Calculations on AuRu4Sc5 (P4/mmm, tetragonal) with r2SCAN yield an Im ε_inter at ħω = 0.5 eV of 67, an Im ε_inter at ħω = 0.75 eV of 32, an Im ε_inter at ħω = 1 eV of 26, an Im ε_inter at ħω = 1.25 eV of 15, an Im ε_inter at ħω = 1.5 eV of 11 and an Im ε_inter at ħω = 2 eV of 11.
Calculations on Mg3Rb2Br8 (C2/m, monoclinic) with r2SCAN+rVV10 yield an electron band mass of 0.37 m0.
Calculations on Re2CuO8 (P-1, triclinic) with r2SCAN+U+rVV10 yield an avg. Bader vol. (Cu) of 8.7 Å3, an avg. Bader vol. (Re) of 11.7 Å3 and an avg. Bader vol. (O) of 16.1 Å3.
With r2SCAN, we obtain for ZnAu2PdSc4 (R-3m, rhombohedral) a minimum Sc–Au interatomic distance of 2.84 angstrom, a minimum Sc–Pd interatomic distance of 2.84 angstrom and a minimum Sc–Zn interatomic distance of 2.92 angstrom.
With r2SCAN, we obtain for CuLi2O2 (Immm, orthorhombic) a modulus of rigidity of 50.2 GPa, a tensile modulus of 129 GPa, a Poisson's ratio σ of 0.29, a mass per unit volume of 3.75 g/cm3, a modulus of hydrostatic compression of 95.2 GPa and an elastic anisotropy (universal index) of 1.8. Experimentally, it has a density of 3.68 g/cm³ (single crystal, X-ray diffraction).
Calculations on ordered Cs0.5Na0.5H (P4/nmm, tetragonal) with r2SCAN yield an elastic stiffness constant C11 of 22.2 GPa, an elastic stiffness constant C12 of 19.7 GPa, an elastic stiffness constant C13 of 3.5 GPa, an elastic stiffness constant C33 of 30.0 GPa, an elastic stiffness constant C44 of 6.4 GPa and an elastic stiffness constant C66 of 20.5 GPa.
With r2SCAN+rVV10, we obtain for PuSr2KCl8 (P2/m, monoclinic) a computed band-gap energy of 1.15 eV.
Calculations on MnTl2Br4 (P21/m, monoclinic) with r2SCAN+U+rVV10 yield a Vzz at the Mn nucleus of 1.15 ×10²¹ V/m², a (Vxx − Vyy)/Vzz at the Mn site of 0.43, a Mn NQCC (absolute value) of 9.17 MHz and a highest nuclear quadrupole resonance frequency of manganese of 2.66 MHz.
Calculations on Ta2CrF12 (P-1, triclinic) with r2SCAN+U+rVV10 yield a Vzz at the Cr nucleus of -7.70 ×10²¹ V/m², a (Vxx − Vyy)/Vzz at the Cr site of 0.07, a Cr NQCC (absolute value) of 27.9 MHz, a highest nuclear quadrupole resonance frequency of chromium of 14.0 MHz, a Vzz at the Ta nucleus of -11.9 ×10²¹ V/m² and a (Vxx − Vyy)/Vzz at the Ta site of 0.41.
With r2SCAN, we obtain for Zn2AgLa8 (C2/m, monoclinic) an unscreened plasma frequency of 2.37 eV, a r.m.s. Fermi speed of 2.85 ×10⁵ m/s, a product of resistivity and mean free path of 26.5 ×10⁻¹⁶ Ω m², a minimum plasma frequency of 2.12 eV, a largest principal plasma frequency of 2.58 eV and a ρλ product along the best axis of 22.6 ×10⁻¹⁶ Ω m².
With r2SCAN+rVV10, we obtain for HfBr4 (P2/c) an avg. Bader vol. (Hf) of 12.8 Å3 and an avg. Bader vol. (Br) of 36.4 Å3.
Calculations on RbKAgF6 (Cm) with r2SCAN yield an avg. Bader vol. (Rb) of 23.0 Å3, an avg. Bader vol. (K) of 19.3 Å3, an avg. Bader vol. (Ag) of 11.0 Å3 and an avg. Bader vol. (F) of 14.7 Å3.